DFT results

Calculations on a C atom (bonded to 3 H and C; one of 3 alike) of intact adsorbed GaEt3 on Ru(0001) slab with an ordered (2×2) overlayer of O adatoms in threefold hcp positions (¼ monolayer) (areal coverage of 0.99 per square nanometer) with r²SCAN ΔSCF on r²SCAN+rVV10 geometries (remark: not checked against measurements; at best metastable, as a reacted form is lower) yield a core-level C 1s binding-energy shift (relative to C bonded to 3 H and C in gaseous GaEt3, after adding the adsorbate-free surface's work function) of -1.16 eV, an initial-state part of the C 1s shift (relative to C bonded to 3 H and C in gaseous GaEt3, after adding the adsorbate-free surface's work function) of 1.43 eV and a final-state (screening) part of the C 1s shift (relative to C bonded to 3 H and C in gaseous GaEt3, after adding the adsorbate-free surface's work function) of -2.59 eV.

With ωB97M-V/SMD//B3LYP-D4 with no outer waters, we obtain for the [Pt(NH$_3$)$_3$(H$_2$O)]²⁺ complex in water (four-coordinate square planar, total spin 0) a HOMO energy of -9.840 eV, a LUMO energy (may be a diffuse state) of 0.628 eV, a continuum solvation energy of -884.7 kJ/mol and a dipole moment (about the center of mass) of 2.42 D.

With harmonic transition-state theory on rev-vdW-DF2, we obtain for the surface dissociation step TiI₄* + * → TiI₃* + I* on N/Ti-terminated TiN(100) (remark: this method missed its lab check on barriers; DFT didn't follow the whole path) a log10 of the backward rate constant in s⁻¹ (300 °C, per site at unit coverages) of -0.1 and a log10 of the reaction probability per collision from the gas (300 °C) of 0.0.

With PBEsol ΔSCF on r²SCAN+rVV10 geometries, we obtain for a Cl atom (in Cl3Zr; bonded to Zr, and to Hf of the surface; Cl-Zr 2.53 Å, Cl-surface Hf 2.69 Å) of the adsorbed product of the step O-H* + ZrCl4 → O-ZrCl3* + HCl on hydroxylated (-111) surface of monoclinic HfO$_2$ with 2.3 terminal and 2.3 bridging OH groups per nm² (areal coverage of 0.76 per square nanometer) (remark: not checked against measurements; the product may have lower forms) a core-level Cl 2p3/2 binding-energy shift (relative to Cl bonded to Zr in gaseous ZrCl4) of -2.14 eV.

Calculations on Au on In's site in ZnInGaO4 [R3m] (ordered model, charge +2, no free-carrier scattering, 1e20 defects/cm³, 300 K, relaxation-time approximation) with r²SCAN + T-matrix and Boltzmann transport (remark: this method missed its lab check on dopants that give free carriers; the defect's scattering is probably a little low; the change in the bonds probably reaches beyond the atoms calculated; the real, disordered material conducts heat much less well) yield a phonon frequency (below which 50% of the heat is carried) of 1.5 THz and a phonon mean free path (below which 50% of the heat is carried) of 240 nm.

Calculations on the thermal ALD recipe for Rh on Rh(111) (Rh(acac)3 dose, purge, H$_2$O dose, purge) (doses: 10 Pa for 2 s then 100 Pa for 10 s, with 5 s purges, acac: acetylacetonate) with a mean-field microkinetic model on optB88-vdW//rev-vdW-DF2 (worse than guessing on published processes) (remark: this model missed its lab check; the model has no sink for the precursor's carbon, so any that stays limits growth; no growth of Rh, with solid C favoured; that may be false, as this functional puts deposition too far uphill) yield a net Rh growth per cycle (200 °C) of 0.095 atoms/nm².

With PBE0-D3(BJ), we obtain for gaseous AuMe(py) (py: pyridine) a Au-C distance (centre to ligand) of 2.013 Å, a Au-N distance (centre to ligand) of 2.114 Å, an intrinsic atomic orbital charge on the central Au of 0.24 e and a Bader charge on the central Au of 0.08 e.

Calculations on the Ru–H bond in gas-phase RuH with r²SCAN-D4//ωB97X-D3(BJ) (remark: not checked against measurements; an atom's spin-orbit lowering may be too small) yield a bond dissociation energy at 0 K of 2.70 eV.

Calculations on the etch step *CuCl + *Cl → CuCl2(g) (the Cu is an adatom, and takes Cl from the terrace) on Cu(100) with its terrace covered by 3.9 Cl per nm² (surface area of 1.01 nm² per cell) with RPBE//r²SCAN+rVV10 (remark: not checked against measurements) yield a reaction energy (to the adsorbed products, before desorption) of -0.28 eV.

With PBE0-D3(BJ)//ωB97X-D3(BJ), we obtain for gaseous PtCl2(CO) (name: carbonyldichloroplatinum) (remark: not checked against measurements) a vertical ionization energy of 9.82 eV, an adiabatic ionization energy of 9.71 eV, a vertical electron affinity of 2.48 eV, an adiabatic electron affinity of 3.14 eV and an anion vertical detachment energy of 3.70 eV.

With CCSD(T)//PBE0-D3(BJ), we obtain for the gas-phase reaction InMe2Cl + NH3 → InMeCl(NH2) + CH4 (remark: not checked against measurements) a reaction enthalpy at 298 K of -31.4 kJ/mol.

With scalar-relativistic CCSD(T), we obtain for the isolated neutral Zr–Ag diatomic system (b = 0 trajectory on the lowest electronic state found, as a function of relative translational energy) (remark: not checked against measurements) a distance of closest approach (at 1000 eV) of 0.686 Å and a distance of closest approach (at 3000 eV) of 0.4845 Å.